Calculated properties

[DFT-PBE] SnMgO2, nanosheet: VBM depth below vacuum = 5.01 eV
[DFT-PBEsol] ordered In0.5Ga0.5S0.25Se0.75, nanosheet (remark: doubtful): VBM depth below vacuum = 5.98 eV
[DFT-PBE] GeSnI4, sheet, +1.5% biaxial strain in its plane: VBM depth below vacuum = 5.91 eV
[DFT-r2SCAN] HfSTe, nanosheet: VBM depth below vacuum = 4.91 eV
[HSE06@PBE] MoSSe, nanosheet, +0.75% in-plane uniaxial strain perpendicular to the shortest lattice vector (remark: doubtful): VBM depth below vacuum = 6.20 eV
[DFT-PBE] BiSc3Se2Te4, nanosheet (remark: doubtful): VBM depth below vacuum = 5.71 eV
[DFT-PBE] ordered As2Se1.5S1.5, nanosheet (remark: doubtful): VBM depth below vacuum = 5.33 eV
[DFT-HSE06] bismuth telluride (Bi2Te3), nanosheet: VBM depth below vacuum = 5.80 eV
[DFT-PBEsol] indium(I) iodide (InI), nanosheet: VBM depth below vacuum = 4.71 eV
[RPBE] CaCdCl4, nanosheet, -3% in-plane uniaxial strain perpendicular to the shortest lattice vector: VBM depth below vacuum = 8.02 eV
[HSE06@PBE] Sn2CO2, sheet, +3% biaxial strain in its plane: VBM depth below vacuum = 7.87 eV
[DFT (LDA)] MoO3, sheet: VBM depth below vacuum = 8.60 eV
[DFT-PBE] boron phosphide (BP), nanosheet: VBM depth below vacuum = 5.32 eV
[DFT-HSE06] PbSe, sheet: VBM depth below vacuum = 4.64 eV
[LAK] PbSb2Te4, nanosheet: VBM depth below vacuum = 5.26 eV
[RPBE] ScSbSeTe2, nanosheet, uniaxial strain ε_xx = +0.5%, x ∥ shortest lattice vector (remark: doubtful: the k-points may have missed a band edge, or a crossing of bands): VBM depth below vacuum = 5.67 eV